At the transition-state theory on HSE06-D3(BJ)//r²SCAN+rVV10 level, the reaction O-H* + IMe → O* and (IMe·H)* (IMe = 1,3-dimethylimidazol-2-ylidene) on amorphous SiO2 with 4.1 OH/nm² (1.45 nm² cell, gas at 10 Pa) (remark: r2SCAN+rVV10 missed its lab check on sticking probabilities; no saddle was found; one patch of a glass that a learned potential made; the product can fall back, so it assumes a further step that takes 1 s; the reference surface relaxed to a lower form; the slab has a lower form) shows a lg(r_net / s⁻¹) per site, competing pathways excluded, T = 150 °C of 4.4, a lg(r_net / s⁻¹) per site, competing pathways excluded, T = 250 °C of 4.4, a lg(r_net / s⁻¹) per site, competing pathways excluded, T = 350 °C of 3.3 and a lg(r_net / s⁻¹) per site, competing pathways excluded, T = 450 °C of 1.0.

According to transition-state theory on optB88-vdW//r²SCAN+rVV10, the reaction Mo(MeCp)(CO)2(NO) → Mo(MeCp)(CO)(NO)* + CO (Mo(MeCp)(CO)2(NO) = dicarbonyl(methylcyclopentadienyl)(nitrosyl)molybdenum) at a full inhibitor layer of acetylacetone (enol) (bound by Hacac + NH2* → C5H7O2* + NH3; 3.4 per nm²) on non-crystalline Si3N4 with 4.3 surface NH2 and 4.3 surface NH per square nanometer (1.16 nm² cell, gas at 10 Pa) (remark: not checked against measurements; from a constrained structure, not a true saddle; its edge-sharing tetrahedra may be unusually reactive; one patch of a glass that a learned potential made; the final products' energy is unknown; the slab has a lower form; with estimated vibrations) has a lg(r_net / s⁻¹) per site, competing pathways excluded, T = 150 °C of -49.1, a lg(r_net / s⁻¹) per site, competing pathways excluded, T = 250 °C of -40.0 and a lg(r_net / s⁻¹) per site, competing pathways excluded, T = 350 °C of -33.9.